Computed values

1. formation of cyclo[C(CH$_{2}$CH$_{3}$)CH$_{2}$CH$_{2}$CH$_{2}$CH]* and H* from cyclo[C(CH$_{2}$CH$_{3}$)CH$_{2}$CH$_{2}$CH$_{2}$CH$_{2}$]* on the RuAl(110) facet with Al/Ru termination: r2SCAN+rVV10//rev-vdW-DF2 (remark: not checked against measurements; the slab's lower magnetic state isn't used) reaction energy (each species adsorbed separately) -0.76 eV
2. transfer of one oxygen atom from adsorbed IrO(acac) to the Ir(100) surface to leave adsorbed Ir(acac), acac: acetylacetonate: RPBE//rev-vdW-DF2 (remark: this method puts whole depositions too far uphill) reaction energy (each species adsorbed separately) -0.25 eV
3. reaction Al(N(CH3)2)Br2* → Al(N(CH3)2)Br* + Br* on Al-terminated D023-ZrAl3(110): RPBE//rev-vdW-DF2 (remark: this method puts whole depositions too far uphill) reaction energy (each species adsorbed separately) -0.22 eV
4. hydroxylated rutile SnO$_{2}$(110) with terminal OH at 4.7 nm⁻² and bridging OH at 4.7 nm⁻², reaction O-H* + Ga(NMe2)3 → O-Ga(NMe2)2* + HNMe2 (first ligand exchange), 1.29 nm² cell: HSE06-D3(BJ)//r2SCAN+rVV10 (remark: not checked against measurements; sensitive to the slab's thickness) reaction energy (from the separated reactants to the separated products) -0.70 eV, reaction energy (from the separated reactants to the adsorbed products, before desorption) -2.43 eV, desorption energy of the gaseous product 1.73 eV
5. reaction Cu(P(CH3)3)(Cp)* → Cu(cyclo[CCHCHCHCH])(P(CH3)3)* + H* on Al/Cu-terminated η2-CuAl(001) (axes b < c < a): rev-vdW-DF2 (remark: this method puts whole depositions too far uphill) reaction energy (each species adsorbed separately) -0.45 eV
6. bare α-Al2O3(1-102), etch step (*Cl)2(*O)2AlCl → the surface without it + AlCl3(g) (AlCl3 leaving; once the site has reacted with 3 HCl), 1.22 nm² cell: rev-vdW-DF2//r2SCAN+rVV10 (remark: not checked against measurements; other bonds change too) reaction energy (to the separated products) 2.71 eV
7. conversion of Al(N(CH$_{3}$)$_{2}$)2 and Ti(CH$_{3}$)Cl$_{3}$ into Al(N(CH$_{3}$)$_{2}$)2Cl and Ti(CH$_{3}$)Cl$_{2}$ (all adsorbed) on the aluminum-terminated (110) face of Al$_{3}$Ti: RPBE//rev-vdW-DF2 (remark: this method puts whole depositions too far uphill) reaction energy (each species adsorbed separately) 0.08 eV
8. the reaction CH3C(CH2)NCH* → CH2C(CH2)NCH* + H* on Ni/Si-terminated NiSi(010) (axes b < a < c): RPBE//rev-vdW-DF2 (remark: not checked against measurements) reaction energy (each species adsorbed separately) 0.25 eV
9. the reaction SiH2I2* → SiH2I* + I* on Si-terminated C54-TiSi2(111) precovered with 5.9 I per nm², 1.36 nm² cell: rev-vdW-DF2 (remark: not checked against measurements; the surface itself rearranges; the layer has a lower arrangement that the search missed) reaction energy (each species adsorbed separately) -0.04 eV
10. splitting of chemisorbed CH$_{3}$C(CH$_{2}$)NH$_{2}$ into adsorbed CH$_{2}$C(CH$_{2}$)NH$_{2}$ and a hydrogen adatom on Al-terminated NiAl(100): r2SCAN+rVV10//rev-vdW-DF2 (remark: not checked against measurements) reaction energy (each species adsorbed separately) 0.19 eV
11. the reaction NiH(tmeda)Cl* + H* → Ni(tmeda)Cl* + H2* on Al-terminated Ni2Al3(10-11), tmeda: tetramethylethylenediamine: RPBE//rev-vdW-DF2 (remark: this method puts whole depositions too far uphill) reaction energy (each species adsorbed separately) 0.61 eV
12. the reaction Ni(iPr-dad)2* + O* → Ni(iPr-dad)* + CH3CH(CH3)NCH(O)CHNCH(CH3)CH3* on Ni(111), iPr-dad: 1,4-diisopropyl-1,4-diazabutadiene: r2SCAN+rVV10//rev-vdW-DF2 (remark: this method puts whole depositions too far uphill) reaction energy (each species adsorbed separately) 0.21 eV
13. formation of SiHBr* and H* from adsorbed SiH$_{2}$Br on (010)-oriented ScSi with Sc/Si surface termination (Miller indices for c < a < b): RPBE//rev-vdW-DF2 (remark: not checked against measurements; a bond is so stretched that an adsorbate may be little more than its pieces) reaction energy (each species adsorbed separately) 0.32 eV
14. CuCl(110) surface, ligand transfer Cl* + Hdmae → dmae* + HCl (dmae = 2-dimethylaminoethoxide), which hands dmae to a top Cu atom (originally bonded to 3 Cl), 1.60 nm² cell: RPBE//r2SCAN+rVV10 (remark: not checked against measurements; the product has a lower form; the whole slab distorted, so it may not be the real surface) reaction energy (from the separated reactants to the separated products) 1.77 eV, desorption energy of the gaseous product -0.14 eV
15. Ga$_{2}$O$_{3}$ in non-crystalline form, reaction Ga-O + H2 → Ga-H + H-O of one molecule with one Ga-O bond, at one 1.87 Å bond picked as typical, with the attacked Ga bonded to 4 O, and the leaving O to 3 Ga at angles of 111° and 121° to the bond: rev-vdW-DF2 on r2SCAN+rVV10 geometries (remark: the same calculation in r2SCAN+rVV10 missed its lab check on reaction energies; a learned potential made the glass; other bonds change too; the search is unsure in glasses with a metal; reducing the cations instead may be far more favourable) reaction energy (from the free gas and the empty glass, negative if favourable) 1.28 eV
16. the reaction CH3CH2I* → C2H5* + I* on Rh(111) precovered with 3.0 CH2CHCH2 per nm², 1.01 nm² cell: rev-vdW-DF2 (remark: not checked against measurements) reaction energy (each species adsorbed separately) -1.36 eV
17. amorphous SiO$_{2}$ with a surface OH concentration of 4.1 per nm², reaction O-H* + O-Cu(dmap)* → (O)2Cu* + Hdmap (later ligand exchange; following O-H* + Cu(dmap)2 → O-Cu(dmap)* + Hdmap; the grafted Cu is bonded to one O of the surface; dmap = 1-dimethylamino-2-propoxo), 1.45 nm² cell: RPBE//r2SCAN+rVV10 (remark: not checked against measurements; one patch of a glass that a learned potential made) reaction energy (to the separated products, at the best site found) 1.30 eV
18. elementary step AlH$_{3}$I(ads) + Cu(ads) → AlH$_{2}$I(ads) + CuH(ads) on θ-CuAl$_{2}$(101) (Al/Cu termination): optB88-vdW//rev-vdW-DF2 (remark: this method puts whole depositions too far uphill) reaction energy (each species adsorbed separately) -0.14 eV
19. Si(111) with one H bonded to every outermost Si atom, etch step (*Si)2Si(OH)2 + OH(g) → (*Si)Si(OH)3 + *Si• (OH• breaking the Si-Si back bond; once the site has reacted with 1 H2O), 1.15 nm² cell: RPBE//r2SCAN+rVV10 (remark: not checked against measurements; its electronic state is in doubt) reaction energy (from the separated reactants to the product, at the best site found) -2.54 eV
20. the reaction SiFN(CH3)2* → SiN(CH3)2* + F* on Co/Si-terminated CoSi2(110): RPBE//rev-vdW-DF2 (remark: not checked against measurements; the surface itself rearranges) reaction energy (each species adsorbed separately) -0.62 eV
21. the reaction Si3H8* → SiH3SiHSiH3* + H* on Ni-terminated δ-Ni2Si(100) (axes b < a < c) precovered with 5.7 CO per nm², 1.05 nm² cell: optB88-vdW//rev-vdW-DF2 (remark: not checked against measurements; the layer rearranges into a higher form than its reference, and a lower one may exist; it may split as it lands; an adsorbate has partly split) reaction energy (each species adsorbed separately) -0.40 eV
22. clean strained Si(001)-(2×1), ε$_{∥}$ = −3.0%, reaction 2 As (top layer) → As2(g) + a dimer vacancy (desorption of a group V dimer) at the two atoms of one dimer (bare As and bare As), 2.22 nm² cell: rev-vdW-DF2//r2SCAN+rVV10 (remark: not checked against measurements) reaction energy (to the separated products) 4.15 eV
23. Si$_{0.5}$Ge$_{0.5}$(100) 2×1 with a single F bonded to each dimer atom, etch step F(g) → F (on its neighbour Si), with none of the surface's bonds parted, though Ge-Si is stretched to 3.0 Å (the first reaction of F• near the Si-Si back bond of (*GeF)(*Si)2SiF), near the site: one Si atom starts bonded to Si at 2.35, Ge at 2.39, Ge at 2.40, Ge at 2.40 Å, 1.22 nm² cell: RPBE//r2SCAN+rVV10 (remark: not checked against measurements; its electronic state is in doubt; one random arrangement of the alloy) reaction energy (from the separated reactants to the product) -3.45 eV
24. elementary step CH$_{3}$CH$_{2}$I(ad) → CH$_{3}$CHI(ad) + H(ad) on acac-modified Ru(0001) (ligand density 2.5 nm⁻²), 1.59 nm² cell, acac: acetylacetonate: r2SCAN+rVV10//rev-vdW-DF2 (remark: not checked against measurements) reaction energy (each species adsorbed separately) 0.91 eV